DFT results

| crystal | symmetry | system | method | remark | surface energy [J/m²] |
|---|---|---|---|---|---|
| Fe5Pt4Pd | #10 | (110) surface, 4.6 Å film | DFT (PBEsol) | - | 2.2 |
| Zr3FeCu | #12 | (100) surface, 15.7 Å film | PET-OMat-S (machine-learned potential) | doubtful | 1.4 |
| BaPt2Al2 | P4/nmm | (100) surface, 11.1 Å film | MACE-MPA-0 (machine-learned potential) | - | 0.8 |
| Hf2Au3 | #129 | (100) surface, 7.0 Å film | r2SCAN meta-GGA | - | 2.0 |
| ZrPdIn2 | Cmcm | (001) surface, 3.5 Å film | r2SCAN meta-GGA | - | 1.5 |
| TiNiGeSi | #31 | (100) surface, 3.8 Å film | SevenNet-0 (machine-learned potential) | - | 0.9 |
| VBiO3 | #62 | (100) surface, 5.6 Å film | r2SCAN+rVV10 | - | 1.0 |
| Ti2CrZn | #123 | (110) surface, 10.8 Å film | TM | doubtful: it includes the strain energy of another functional's geometry | 2.6 |